DFT results

compound & space group & theory & theoretical widest gap near the Fermi level [eV] & theoretical gap between filled and empty levels [eV] \\
\hline
KNa$_{2}$AsS$_{4}$ & #121 & HSE & 3.158 & 3.158 \\
Li$_{3}$ClI$_{2}$ & #44 & PBE0 & 5.852 & 5.852 \\